{"compound": "Si diffusion along the Σ5 (001) twist grain boundary in fcc Rh", "method": "GGA-PBEsol", "remark": "the same calculation in r2SCAN missed its lab check", "segregation energy referenced to the solute's lowest-energy site in bulk Rh (negative values favor segregation) [eV]": -0.57}
{"compound": "F diffusing along the Rh(111)/TiN(111) CSL interface (Ti termination)", "system": "matched at 16:13 surface cells, rotated by 13.9°, TiN strained by -0.4% and -0.4%", "method": "RPBE", "remark": "the same calculation in r2SCAN missed its lab check; an idealized interface", "segregation energy referenced to the solute's lowest-energy site in bulk Rh (negative values favor segregation) [eV]": -2.03}